Calculated properties

Crystal	System	Functional	Remark	Transition-state energy relative to the separated reactants [eV]
Cu (111), bare	reaction [C4H7O2]* + HfCl4 → Cl* + [C4H7O2]HfCl3* at a full inhibitor layer of butanoic acid (bound by nPrCOOH → C4H7O2* + ½ H2; 6.1 per nm²), simulation cell cross-section 1.48 nm²	rev-vdW-DF2//r²SCAN+rVV10	not checked against measurements; the top may be a constrained point on the way into the layer	1.56